Formula; Symmetry; Case; Functional; Remark; Result
OH-terminated 4H-SiC(0001), one OH per outermost Si atom; -; ordered monolayer of the aminosilane C16H37NSi (O-H* + R-SiMe2(NMe2) → O-SiMe2R* + HNMe2, R = dodecyl); BEEF-vdW on rev-vdW-DF2 geometries; "not checked against measurements; on the hexagonally stacked one of this polytype's two terraces; a small difference, which magnifies errors"; differential reaction energy per molecule from 2.04 to 2.44 molecules/nm² (negative = favorable) 1.3 eV
hexagonal La2O3; P-3m1; Al on La's site next to Zr on La's site, charge 0, spin 1/2, about Cs symmetry, nucleus: O with 1 Al at 1.78 Å, 1 Zr at 2.34 Å and 2 La at 2.51 Å, 2.34 Å from the atom with the most spin; hybrid DFT (HSE06); this charge is never the stable one; site-projected net spin of p character (PAW sphere) 0.008 electrons
TiC; No. 225; Li in solid solution, chemical potentials bounded by the elemental phases or spontaneous vacancy formation, competing compounds not considered; DFT (r2SCAN); "this method missed its lab check; this route is in doubt"; "equilibrium activation energy Q for diffusion via Ti vacancies in the Ti-rich limit, measured from its lowest-energy site 9.51 eV; activation energy for Ti-vacancy-mediated diffusion at equilibrium under C-rich conditions, referenced to the most stable site 7.90 eV"
SiGe cluster model Ge(SiH3)2(OH)-H undergoing Ge-H oxidation by aqueous HO2⁻; -; 3 extra explicit H2O, [etchant] = 1 M, multistep oxidation, not the lowest path found; ωB97M-V/SMD//B3LYP-D4; "this method missed its lab check; rough, as a constrained structure stands in for a saddle; probably too high, as this functional overestimates saddles with a long O-O bond; ωB97M-V's barriers for Ge and SiGe are far above those from measured etch rates"; overall free-energy barrier ΔG‡ (25 °C, largest climb from the reactants or any earlier minimum) 115.9 kJ/mol
(101)-oriented alpha-cristobalite SiO2 with a silanol number of 4.9 OH/nm2 (all single silanols); -; "reaction O-Sn(NMe2)3* + H2O2 → O-Sn(NMe2)2(OOH)* + HNMe2 (co-reactant's ligand exchange; following O-H* + Sn(NMe2)4 → O-Sn(NMe2)3* + HNMe2; the grafted Sn is bonded to one O of the surface), 1.63 nm² surface cell"; r2SCAN+rVV10; not checked against measurements; "E(pre-reaction complex) − E(surface) − E(gas-phase reactant) -0.98 eV; energy of reaction ΔE_r (reactants and products both separated) -0.30 eV; reaction energy ΔE at the best site sampled, with reactants and products at infinite separation -0.45 eV; ΔE (separated reactants → adsorbed products, before desorption) -1.26 eV; desorption energy of the gas-phase product 0.96 eV"
(111) face of bare gold; -; ordered monolayer of the carboxylic acid C12H24O3 (R-COOH → RCOO* + ½ H2, R = 11-hydroxyundecyl), 3.92 × 10¹⁴ molecules/cm², 2 per cell; rev-vdW-DF2; "this kind of calculation missed its lab check; such changes were mostly too negative; without the herringbone reconstruction"; work function change upon coating -0.36 eV
InGaZnO4 (R3m) with Pb on 25% of the Ga sites (3.1×10²¹ cm⁻³); -; crystal with Ga and Zn in separate layers, periodic array of neutral dopants, at the undoped r2SCAN lattice, no spin-orbit coupling; LAK on r2SCAN geometries; not checked against measurements; computed band gap of the pristine host 1.981 eV
o-HfO2; No. 29; Lu atom occupying a Hf lattice site (LuHf), charge 0, spin 1/2, about C1 symmetry, nucleus: Hf with 7 O at 2.03 to 2.24 Å, 2.24 Å from the atom with the most spin; DD-PBE0 on HSE06 geometries; "a lower, rearranged state exists; the defect's images may have set the spin's place; the electron may be partly the host's own; the isotropic part lacks core polarization"; "¹⁷⁷Hf isotropic hyperfine parameter a_iso -7.63 MHz; dipolar ¹⁷⁷Hf hyperfine coupling constant T (A∥ = a_iso + 2T) 0.41 MHz"
MgO; -; Ba atom occupying a Mg lattice site (BaMg), electrically neutral; PBEsol (partly with r2SCAN force constants) + T-matrix; not checked against measurements; lowest frequency of resonant phonon scattering, identified from phase shifts, sharp or broad 3.2 THz
amorphous InGaZnO4 with 6.9 OH/nm²; -; "band of the Hf-Cl stretch of Cl bonded to Hf (the higher in wavenumber of 2 such; one mode per cell) at the reacting site before the step O-H* + O-HfCl3* → (O)2HfCl2* + HCl (earlier: HfCl4 binds at O-H and loses Cl as HCl), 1.2 nm² supercell"; r2SCAN+rVV10; "such values missed their lab check in r2SCAN+rVV10; one small patch, and a learned potential made the glass"; "harmonic frequency 386 cm-1; ω_harm (D in place of H) 386 cm-1"
the reaction SiH2I2* → SiH2I* + I* on Ni-terminated δ-Ni2Si(100) (axes b < a < c) precovered with 2.9 CH2CHCH2 per nm²; -; 1.05 nm² cell; harmonic transition-state theory on r2SCAN+rVV10//rev-vdW-DF2; "the same calculation in rev-vdW-DF2 missed its lab check on clean surfaces' barriers; the barrier may be too high, as the path starts above the reactants' lowest state; the saddle has no imaginary mode on a rigid slab; the layer rearranges into a higher form than its reference, and a lower one may exist; the barrier may be too low, as DFT didn't follow the whole path"; common logarithm of the reaction probability per surface collision from the gas phase at 300 °C, layer blocking not included 0.0
diamond cubic Si; Fd-3m; As on Si's site next to Pt on Si's site, net spin 1 μB at charge 0 and 2 μB at charge -1; r2SCAN + one-dimensional multiphonon theory with HSE06 coupling; "the spin is unsure; one charge would lose its carrier to a band; such values missed their lab check badly, and real capture can be far faster"; electron-capture cross section of the 0 charge state at 300 K, direct multiphonon process 1.2e-16 cm²
amorphous In-Ga mixed oxide with a molar In-to-Ga ratio of 1:1; -; "O atom (bonded to 2 In and 1 Ga; 2.18 Å from the defect) at an O vacancy holding one H (charge -1; as H on metal; the missing O was bonded to 1 In and 3 Ga; nearest metals In at 1.5 Å, Ga at 1.7 Å, Ga at 2.1 Å, Ga at 2.7 Å and Ga at 3.0 Å)"; DFT (r2SCAN); "not checked against measurements; a learned potential made the glass; metals trap two of the electrons, and in HSE06 such forms are almost never as stable as charge +1; includes a lasting rearrangement of the glass; without the cell's charged background, about 0.2 eV higher per unit of positive charge; with the core hole its sign may differ"; "initial-state oxygen 1s core-electron binding energy minus its mean value in the film without defects -0.47 eV; O 1s BE shift (initial state only, same atom, defective minus pristine) -0.18 eV"
the reaction CH3OH* → CH2OH* + H* on Rh(111) precovered with 1.9 acac per nm²; -; 1.57 nm² cell, acac: acetylacetonate; optB88-vdW//rev-vdW-DF2; "the same calculation in rev-vdW-DF2 missed its lab check on clean surfaces' barriers; the barrier may be too high, as the path starts above the reactants' lowest state; the clean surface's cell may differ in width"; E_TS(covered) − E_TS(clean), both relative to the gas phase -0.26 eV
dimerized 2×1 (100) surface of Si0.5Ge0.5 with one hydrogen atom chemisorbed on each dimer atom; -; those unreacted Ge-H bonds that were held in place (4 per cell) around the step Si-H* + SiMe3(NMe2) → Si-SiMe3* + HNMe2, 1.2 nm² supercell; finite-field PBEsol; "not checked against measurements; one random arrangement of the alloy; each bond is taken as a local mode"; total infrared stretching intensity before the reaction step, polarised perpendicular to the surface 101 km/mol
the reaction Ta(CH3O)5(NH)* → Ta(CH3O)4(NH)* + CH3O* on N-terminated ε-TaN(10-11); -; -; harmonic transition-state theory on RPBE//rev-vdW-DF2; -; "log10 k_f(200 °C) in s⁻¹ 12.4; log10 k_f(300 °C) in s⁻¹ 12.5; log10 k_f(400 °C) in s⁻¹ 12.5; log10 of the site-normalized backward rate constant in s⁻¹ at unit coverages, 300 °C 2.3"
AlSb; -; interstitial Fe atom (Fe_i), charge state 0, 2 unpaired spins; r2SCAN + T-matrix and Boltzmann transport; "this method missed its lab check; leaves out scattering by the defect's spin or reorientation"; "κ_L at 300 K with 1 × 10¹⁷ defects/cm³ 62.7 W m-1 K-1; 300 K lattice thermal conductivity at a defect density of 1E18 cm-3 61.7 W m-1 K-1; lattice thermal conductivity κ_l (300 K, 1e19 defects/cm³) 55.0 W m-1 K-1; phononic thermal conductivity at 300 K with 1 × 10²⁰ defects per cubic centimeter 34.0 W m-1 K-1; k_L (300 K, defect conc. 1e21 cm⁻³) 13.4 W m-1 K-1"
amorphous In-Zn oxide (In:Zn = 2:1); -; O atom (bonded to 3 In and 1 Zn at 1.98 to 2.26 Å), defect-free, quenched sample 3; DFT (r2SCAN); "such values missed their lab check; a learned potential made the glass"; "NQCC C_Q for ¹⁷O 1.67 MHz; asymmetry parameter η of the electric field gradient tensor 0.54"
single interstitial Na atom in a-Ru50Ti50; -; atom relaxed after insertion at the largest voids, unweighted mean over sites; RPBE on r2SCAN geometries; "not checked against measurements; a learned potential made the glass"; "formation energy in the Na-rich limit (bulk Na reference) 2.67 eV; insertion energy at the transition state of the easiest hop, with respect to bulk Na 3.36 eV"
the aqueous cleavage of the Ge-Ge bond of Ge(GeH3)2(OH)-GeH3 (a cluster model of germanium) by HF with H3O⁺; -; 3 further explicit waters, etchant at 1 mol/L, its parts already together, associative path; LC-ωPBE-D3(BJ)/SMD//B3LYP-D4; "this method missed its lab check; the change with temperature is unreliable; ωB97M-V's barriers for Ge and SiGe are far above those from measured etch rates"; log₁₀(k_TST/s⁻¹) per bond (80 °C, [preassociated etchant] = 1 M) -13.5
GaF3(01-12) with one added GaF3 unit; -; ligand transfer F* + Hhfac → hfac* + HF, which hands hfac to the added Ga atom (originally bonded to 6 F), 2.01 nm² cell; HSE06-D3(BJ)//r2SCAN+rVV10; "not checked against measurements; a surface atom is also pulled from its site"; E(separated products) − E(most strongly bound state found) 1.25 eV
BAs (space group F-43m) doped with 5.7×10²⁰ cm⁻³ S occupying 1.56% of the As sublattice; -; regularly spaced neutral dopants, constrained to the pristine r2SCAN cell, no SO coupling; HSE06 on r2SCAN geometries; not checked against measurements; "ε_F − ε_c for rigid undoped-host bands at matched electron concentration 0.205 eV; density of states at the Fermi energy for a rigid-band model of the pristine host with equal electron density 4.5e+21 per eV per cm³"
interstitial oxygen close to the interface of o-HfO2(100) with amorphous SiO2; -; depth 0.5 Å in a-SiO2 from interface 1, q = +1: 1 Hf and 1 O neighbours, q = -2: 1 Hf and 1 Si neighbours; TASK; "one site in one model; the same calculation in HSE06 missed its lab check"; trap level E_t(+1/-2) referenced to E_V of orthorhombic HfO2 1.24 eV
hydrogenated amorphous silicon (a-Si:H) containing 10% hydrogen (H12Si108 supercell); -; reaction Si-Si + CH3OH → Si-OCH3 + H-Si of one molecule with one Si-Si bond, at one 2.45 Å bond picked for a low transition state, with the attacked Si bonded to 1 H and 3 Si, and the leaving Si to 4 Si at angles of 109°, 119° and 122° to the bond, before the molecule comes; r2SCAN+rVV10; a learned potential made the glass; "net charge on the attacked Si by Bader partitioning 0.44 e; net atomic charge of the leaving Si from Bader analysis 0.04 e"
hydroxyl-terminated α-Al2O3(0001) (15.3 μ-OH/nm²); -; band of the O-C stretch of CH3 bonded to O (2 modes per cell) at the reacting site after the step O-H* + SiPh(OMe)3 → O-SiPh(OMe)2* + MeOH, 1.4 nm² supercell; rev-vdW-DF2; "such values missed their lab check in r2SCAN+rVV10; the product may have lower forms"; intensity-weighted harmonic frequency ΣI_iω_i/ΣI_i 1070 cm-1
rhombohedral LaAlO3; -; Si–vacancy complex (SiAl–VAl), charge state -2, C1 symmetry; RPBE at r2SCAN's lattice; -; average Si–O bond length over 2 bonds to the defect Si 1.758 Å
the gas-phase oxidative addition Cu(acac) + N2H4 → Cu(acac)(NH2)2; -; acac: acetylacetonate; PW6B95-D3(BJ)//ωB97X-D3(BJ); the same calculation in ωB97M-V missed its lab check on transition metals' reaction enthalpies; Δ_rH(298 K) -37.2 kJ/mol
zinc-blende GaAs; F-43m; N on As's site next to Sn on Ga's site, charge 0, spin 1/2, about C3v symmetry, nucleus: Ga with 4 As at 2.45 to 2.46 Å, 6.47 Å from the atom with the most spin, mean of 3 alike; PBEsol on HSE06 geometries; "a mean over unlike nuclei or directions; the isotropic part lacks core polarization"; "isotropic hyperfine parameter a(⁶⁹Ga) 78.1 MHz; anisotropic part (A∥ − a_iso)/2 of the ⁶⁹Ga hyperfine interaction 3.57 MHz"
gaseous TeI3; -; name: tellurium triiodide; binary-encounter-Bethe (BEB) theory on G0W0 levels//ωB97X-D3(BJ); not checked against measurements; "ionization rate constant K_iz for Maxwellian electrons at T_e = 2 eV 1.6e-15 m³/s; ionization rate constant K_iz for Maxwellian electrons at T_e = 3 eV 1e-14 m³/s; ionization rate constant K_iz for Maxwellian electrons at T_e = 5 eV 5.4e-14 m³/s; ionization rate constant K_iz for Maxwellian electrons at T_e = 10 eV 2.2e-13 m³/s"
(111)-oriented germanium in which every top surface atom carries one H atom; -; etch step (*Ge)3GeH + F(g) → (*Ge)3Ge• + HF(g) (F• taking H), 1.25 nm² supercell; r2SCAN+rVV10; "this method missed its lab check on barriers; a lower path may exist; a state is metallic, and so sensitive to the k-mesh; no saddle was found; semilocal DFT tends to lower or remove radicals' barriers"; overall barrier height (greatest energy of any state above any preceding one, desorption steps included) 0.12 eV
Mg3CdTe4; No. 215; W atom occupying a Mg lattice site (WMg), ordered alloy; hybrid DFT (HSE06); -; 300 K emission peak width (FWHM) for capture of a VBM hole by the 0 charge state 0.29 eV
polar orthorhombic (Pca21) Hf0.5Zr0.5O2 with Sc on 3.12% of the cation sites and H on 1.56% of the anion sites; -; stress-free, one quasi-random Zr16Hf15ScO63H cell, single domain, axis 1 the long one and 3 along the polarization as counted from fluorite; r2SCAN+rVV10; not checked against measurements; "stiffness coefficient C11 390 GPa; stiffness coefficient C22 398 GPa; stiffness coefficient C33 389 GPa; stiffness coefficient C23 130 GPa; stiffness coefficient C13 115 GPa; stiffness coefficient C12 151 GPa"